When HgGa4Sb4Te (R3m) is calculated with HSE06, the calculated band gap Eg is 0.46 eV. We ran DD-r2SCANH with spin-orbit coupling on cubic ordered ZnTe0.75Se0.25 (P-43m, no. 215) and found that its calculated band gap Eg is 2.05 eV. When trigonal TaMoBe4 (P-3m1, no. 164) is calculated with r2SCAN, the calculated band gap Eg is 0.00 eV. We ran r2SCAN on cubic Co2GaPb (Fm-3m, no. 225) and found that its calculated band gap Eg is 0.00 eV. When tetragonal Y2SnTe (I41/amd, no. 141) is calculated with HSE06, the calculated band gap Eg is 0.00 eV. We ran DD-RSH-CAM with spin-orbit coupling on HgBeSe2 (I-42d) and found that its calculated band gap Eg is 2.10 eV. When Mg11Cd4BeTe16 (I-42m) is calculated with HSEsol, the calculated band gap Eg is 2.67 eV. When trigonal Ba8Pt8MoTe7O48 (P312, no. 149) is calculated with r2SCANh, the calculated band gap Eg is 2.82 eV.